Calculated properties

Crystal	Space group	Case	Method	Remark	Formation energy [eV atom⁻¹]	expt.
GeSiC2	P-6m2	-	r2SCAN+rVV10	-	0.52	-
O6 Pb2 Sn1 Ti1	P4mm, #99	initial space group Cm	LDA	-	-2.16	-
In5P2As3	Imm2	-	r²SCAN	-	-0.38	-
Se6 Ta1 Te2 W3	Pmm2, #25	-	LDA	doubtful: it includes the strain energy of another functional's geometry	-0.51	-
Nb₂SC MAX phase	-	-	MACE-MPA-0 (machine-learned potential)	-	-0.82	-
Ga4 S1 Se2 Te1	P3m1, #156	-	PBEsol+D3(BJ)	doubtful: it includes the strain energy of another functional's geometry	-0.47	-
Li1 Na1 S2	P6₃/mmc, #194	-	GGA-PBE	doubtful: it includes the strain energy of another functional's geometry	-0.89	-
Ag1 Cl1 Ni1 Sb1	R3m, #160	-	SevenNet-0 (machine-learned potential)	doubtful: it relaxed to a cell whose proportions differ from the given one's by over 8%	-0.16	-
α-tin monoxide	-	relaxed from P4/nmm	r²SCAN	doubtful: it includes the strain energy of another functional's geometry	-1.43	formation enthalpy = -285.8 kJ/mol (298 K)
C3 Ge1 Pb4	P3m1, #156	-	PET-OMAD-S (machine-learned potential)	doubtful: it includes the strain energy of another functional's geometry	1.28	-
C5 Si3 Ti2	P3m1, #156	-	r²SCAN	-	-0.30	-
Cd1 S1 Se1 Zn1	Pmm2, #25	-	LDA	doubtful: it includes the strain energy of another functional's geometry	-0.66	-